Simulation summary

According to HSE06 ΔSCF, an O atom (bonded to 2 Al at 1.75 to 1.91 Å and 1 In at 2.21 Å; 2.5 Å from the defect's centre; 0.9 Å into the amorphous Al2O3 from the interface) at an O vacancy (charge 0; 0.1 Å into the amorphous In3GaZn2O8 from the interface) in a stack of a-Al2O3-coated a-In3GaZn2O8 (remark: atoms' shifts narrowly missed their lab check; one small model of the interface; not converged with the cell's size) has an oxygen 1s binding energy minus its average over the interior of the amorphous Al2O3 lacking the defect of -0.50 eV. At the RPBE//r²SCAN+rVV10 level, the reaction Cd(OCH3)2* → Cd vacancy + Cd(OCH3)2(g) at a top Cd atom (originally bonded to 7 F) on CdF2(111) surface (1.50 nm² surface cell) (remark: not checked against measurements; a state may be metastable) shows a ΔE_des of the etch product of 2.37 eV. At the HSE06 on r²SCAN+rVV10 geometries level, the polar o-phase of ZrO2 (Pca2₁) (-1% biaxially strained (011) film, homogeneous polarization reversal by polar/spacer layer interchange) shows a calculated band gap (at the transition state) of 5.84 eV. According to PBE0-D3(BJ)/SMD//B3LYP-D4, the aqueous cleavage of the Ge-O bond of Ge(OH)3-OGe(OH)3 (a cluster model of GeO2) by OH⁻ (6 further explicit waters, etchant at 1 mol/L, associative path) (remark: this method missed its lab check) has a ΔG(separated reactants → reactant complex) at 25 °C of -27.1 kJ/mol, a Gibbs free energy difference ΔG at 25 °C of transition state 1 (Ge-O formation accompanied by H transfer) with respect to the sum of the isolated reactants of -15.6 kJ/mol, a ΔG(INT) vs. separated reactants (adduct, 25 °C) of -26.0 kJ/mol, a Gibbs free energy of TS2 (Ge–O bond cleavage) relative to the separated reactants at 25 °C of -9.6 kJ/mol and a relative free energy of the product complex (PC) at 25 °C, with the sum of the isolated reactants set to zero of -29.6 kJ/mol. According to RPBE on r²SCAN geometries, germanium impurity atoms dissolved in CW (P-6m2) (chemical potentials bounded by the elemental phases or spontaneous vacancy formation, competing compounds not considered) (remark: the same calculation in r2SCAN missed its lab check) has a W-rich equilibrium activation enthalpy of diffusion via V_W, with its most stable site as the zero of energy of 9.71 eV, an activation energy for C-vacancy-mediated diffusion at equilibrium under W-rich conditions, referenced to the most stable site of 5.28 eV, an activation energy for W-vacancy-mediated diffusion at equilibrium under C-rich conditions, referenced to the most stable site of 8.49 eV and a C-rich equilibrium activation enthalpy of diffusion via V_C, with its most stable site as the zero of energy of 5.68 eV. At the r²SCAN ΔSCF on r²SCAN+rVV10 geometries level, a C atom (in C5H7O2; bonded to H and 2 C, and to C of the surface) of reacted acetylacetone (enol) (split into C5H7O2 (on C) and H (on C)) on clean diamond(100)-(2×1) surface with symmetric dimers (0.99 nm⁻² coverage) (remark: other products may be lower) shows a BE(C 1s) relative to E_vac of the surface prior to adsorption (single-line experimental calibration) of 290.42 eV, a XPS chemical shift of C 1s from the substrate component of -0.53 eV, a C 1s core-level shift excluding final-state screening, relative to the same line of the substrate of -1.00 eV and a final-state component of the C 1s CLS (referenced to the substrate line) of 0.47 eV. According to HSE06, the Ca–vacancy complex (Ca_Ga–Va_O) in beta-Ga2O3 (C2/m) (CN(O site) = 3 Ga at 1.91 Å on average, CN(Ga site) = 6 O at 2.00 Å on average, total moment 0 μ_B in the +1 charge state and 1 μ_B in the 0 charge state) (remark: one charge is never the lowest (negative U); such values missed their lab check) has a structural relaxation energy of the q = +1 state from the atomic positions of the q = 0 state of 2.05 eV. At the harmonic transition-state theory on r²SCAN+rVV10//rev-vdW-DF2 level, the reaction TaHCp2(NH)* → TaHCp2* + NH* on N-terminated ε-TaN(10-11) (remark: the same calculation in rev-vdW-DF2 missed its lab check on barriers; an adsorbate's ring lies on the surface, and has nearly left its metal) shows a log10 of the site-normalized backward rate constant in s⁻¹ at unit coverages, 300 °C of 1.0. According to DD-PBE0 on HSE06 geometries, a substitutional Cl impurity at the C site next to a substitutional vanadium impurity at the Si site in 4H-CSi (P6_3mc) (4H polytype, charge 0, spin 1, on the quasi-cubic site of C and the quasi-cubic site of Si, about Cs symmetry, nucleus: Si with 4 C at 1.84 to 1.90 Å, 3.17 Å from the atom with the most spin, mean of 2 alike) has a local spin population from Voronoi analysis of 0.007 electrons. According to r2SCAN, InGaZnO4 (R3m) containing 1.4×10²¹ cm⁻³ of B_In defects (11.1% of In sites) (separate Ga and Zn layers, neutral dopants (periodic supercell), pristine r2SCAN lattice, site symmetry C_s) (remark: not checked against measurements; another form is close in energy, and other methods may prefer it) has a mean lattice strain Δa/a on cell relaxation of -0.201 %, a stress-free strain along c of 0.471 %, a strain ⊥ c expected on cell optimisation of -0.537 %, a lattice strain Δa/a_0 normalised by the number of dopant atoms per unit volume of -1.47 Å^3 and a calculated shift in band-gap energy when only the dopants' lattice strain is included of 0.006 eV. According to RPBE//rev-vdW-DF2, the dissociation of adsorbed N2H4 into 2 adsorbed NH2 on Mo(110) with 2.7 preadsorbed N(CH3)2 per nm² (surface cell area 1.12 nm²) has an intrinsic activation energy of the surface step, from the adsorbed reactant of 0.18 eV, an E_a of the reverse step, with the products adsorbed apart as the reference of 3.12 eV and a transition-state destabilisation relative to the clean surface, both energies referenced to the gas (positive = less stable) of 0.36 eV. According to r2SCAN, the C–S complex (C_O–S_O) in α-quartz O2Si (P3_221) (minimum-energy configuration at every charge state) (remark: the supercell may bias an open shell's anisotropy; not checked against measurements) has a linear strain dependence of the formation energy under in-plane biaxial tension on (001), defect charge +1, Fermi level pinned at the valence band edge of 11 meV/%, a lowest slope of formation energy vs. tensile strain among defect orientations, uniaxial stress along [100], charge +1, Fermi level at the valence band maximum of -42 meV/% and a max. dE_f/dε over orientations (uniaxial stress ∥ [100], tensile ε > 0, q = +1, E_F = E_VBM) of 33 meV/%.